Simulation summary

1. Cd₂Si₂PSb₃ [C2, #5]: r2SCAN+SOC reciprocal of the direction-averaged inverse hole effective mass 0.118 mₑ
2. AgZn₂AlSe₄ [I4̄2m, #121]: vdW-DF3-opt2 reciprocal of the direction-averaged inverse hole effective mass 0.287 mₑ